DFT results

We ran DFT-r2SCAN on CaRh<sub>3</sub>Si<sub>7</sub> in R-3c and found that its V<sub>zz</sub> at the Ca nucleus is 1.56 ×10²¹ V/m², its EFG asymmetry parameter η at the Ca site is 0.00, its size of the Ca NMR quadrupolar coupling C<sub>Q</sub> is 1.54 MHz, its highest ν<sub>NQR</sub>(Ca) is 0.329 MHz, its V<sub>zz</sub> at the Rh nucleus is -4.24 ×10²¹ V/m² and its EFG asymmetry parameter η at the Rh site is 0.25.